A knocked-on nitrogen atom in hexagonal Ga1 N1 (P63mc, No. 186) (B4 (wurtzite) structure, knock-on atom with 4 bonds to Ga, 192-atom box at 0 K, impulse tilted about 3° from one bond and directed towards its other end, 3° from aiming at a first neighbour, at 71° to the c axis, Ga atom at forward distance 1.9 Å and lateral offset 0.1 Å, one simulation with 29.7 eV initial kinetic energy) was studied in r²SCAN molecular dynamics, where its kinetic energy of the primary knock-on atom at 294.33 fs equals 0.26 eV and its kinetic energy of the primary knock-on atom at 438.19 fs equals 0.04 eV. A knocked-on boron atom in cubic B1 N1 (F-43m, No. 216) (PKA coordinated by 4 N, 184-atom supercell, 0 K, recoil about 3° off [100] and 53° from the direction to a bonded neighbor, impact parameter 0.2 Å with the B atom 3.6 Å ahead, single trajectory, PKA energy 35.7 eV) was studied in r²SCAN molecular dynamics, where its kinetic energy of the primary knock-on atom at 2.23 fs equals 31.41 eV, its kinetic energy of the primary knock-on atom at 3.14 fs equals 28.68 eV, its kinetic energy of the primary knock-on atom at 4.56 fs equals 25.63 eV, its kinetic energy of the primary knock-on atom at 7.15 fs equals 22.50 eV, its kinetic energy of the primary knock-on atom at 10.5 fs equals 15.36 eV and its kinetic energy of the primary knock-on atom at 15.46 fs equals 1.19 eV. Within r²SCAN molecular dynamics, a knocked-on phosphorus atom in cubic Ga1 P1 (F-43m, No. 216) (PKA bonded to 4 Ga, 144-atom supercell, T = 0 K, recoil about 3° off [111] and 68° from the direction to a bonded neighbor, impact parameter 2.0 Å with the Ga atom 4.0 Å ahead, single trajectory at a PKA energy of 11.9 eV) is found to have a kinetic energy of the primary knock-on atom at 3.93 fs of 11.36 eV, a kinetic energy of the primary knock-on atom at 5.27 fs of 11.04 eV, a kinetic energy of the primary knock-on atom at 8 fs of 10.32 eV, a kinetic energy of the primary knock-on atom at 12.29 fs of 9.31 eV, a kinetic energy of the primary knock-on atom at 18.35 fs of 8.03 eV and a kinetic energy of the primary knock-on atom at 26.82 fs of 5.49 eV.